{"compound": "Ag₂NbO₆Ta", "space_group": "P2₁2₁2, No. 18", "method": "r2SCAN", "electron mass (along b) [m_e]": 0.37, "electron mass (along a) [m_e]": 0.75, "electron mass (along c) [m_e]": 0.88}
{"compound": "F₆InPt", "space_group": "C2/m, No. 12", "method": "r2SCAN+rVV10", "remark": "elastically unstable", "elastic constant (C44) [GPa]": 3.8, "elastic constant (C55) [GPa]": 85.7, "elastic constant (C66) [GPa]": 4.2, "elastic constant (C15) [GPa]": -38.0, "elastic constant (C25) [GPa]": 11.0, "elastic constant (C35) [GPa]": 11.7}
{"compound": "Ag₆Zn₅", "space_group": "C2/m, No. 12", "method": "r2SCAN", "colour CIELAB (L*)": 90, "colour CIELAB (a*)": 2, "colour CIELAB (b*)": 2, "colour CIELAB (C*)": 3}
{"compound": "Cs2PbBr3Cl", "space_group": "Immm", "method": "r2SCAN with spin–orbit coupling", "valence spin splitting [meV]": 0.00, "valence spin splitting coefficient α [eV Å]": 0.00, "conduction spin splitting [meV]": 0.00, "conduction spin splitting coefficient α [eV Å]": 0.00}
{"compound": "Ca3TeSe2", "space_group": "P-3m1", "method": "r2SCAN+rVV10", "formation energy [eV/atom]": -2.2}
{"compound": "Mn6FeRu", "space_group": "Cmmm", "method": "r2SCAN", "unscreened plasma energy of free electrons [eV]": 2.78, "least unscreened plasma energy over polarisations [eV]": 2.25, "lowest plasmon [eV]": 12.39, "sunlight absorbed by an opaque piece [%]": 42, "daylight through a 10 nm film [%]": 15, "width of hyperbolic range [eV]": 0.00}
{"compound": "GdInPo₂", "space_group": "R-3m, No. 166", "method": "r2SCAN+rVV10", "nearest neighbours (Gd–Po) [Å]": 3.20, "nearest neighbours (In–Po) [Å]": 3.42}
{"compound": "Sb₅SnY₆", "space_group": "C2/m, No. 12", "method": "r2SCAN+rVV10", "reflectance (450 nm) [%]": 36, "reflectance (550 nm) [%]": 33, "reflectance (633 nm) [%]": 34, "reflectance (650 nm) [%]": 34}